Simulation summary

Hole transport in Ca3IrC3N3 in P6_3/m, hexagonal was studied in HSE06 + SOC, where its thermopower at 600 K for a doping level of 1e+18 cm⁻³ equals 797 μV K⁻¹, its thermopower at 600 K for a doping level of 1e+19 cm⁻³ equals 598 μV K⁻¹, its thermopower at 600 K for a doping level of 1e+20 cm⁻³ equals 400 μV K⁻¹ and its thermopower at 600 K for a doping level of 1e+21 cm⁻³ equals 197 μV K⁻¹. Within HSE06 + SOC, hole transport in TaZnO3 in P-1, triclinic is found to have a thermopower at 600 K for a doping level of 1e+18 cm⁻³ of 688 μV K⁻¹, a thermopower at 600 K for a doping level of 1e+19 cm⁻³ of 490 μV K⁻¹, a thermopower at 600 K for a doping level of 1e+20 cm⁻³ of 294 μV K⁻¹ and a thermopower at 600 K for a doping level of 1e+21 cm⁻³ of 124 μV K⁻¹. Hole transport in Ag5PS4Cl2 in Amm2, orthorhombic was studied in r²SCAN + SOC, where its thermopower at 600 K for a doping level of 1e+18 cm⁻³ equals 732 μV K⁻¹, its thermopower at 600 K for a doping level of 1e+19 cm⁻³ equals 534 μV K⁻¹, its thermopower at 600 K for a doping level of 1e+20 cm⁻³ equals 337 μV K⁻¹ and its thermopower at 600 K for a doping level of 1e+21 cm⁻³ equals 155 μV K⁻¹. Within r²SCAN + SOC, electron carriers in orthorhombic antiperovskite Ca3AsN is found to have a thermopower at 600 K for a doping level of 1e+18 cm⁻³ of -547 μV K⁻¹, a thermopower at 600 K for a doping level of 1e+19 cm⁻³ of -351 μV K⁻¹, a thermopower at 600 K for a doping level of 1e+20 cm⁻³ of -171 μV K⁻¹ and a thermopower at 600 K for a doping level of 1e+21 cm⁻³ of -53 μV K⁻¹.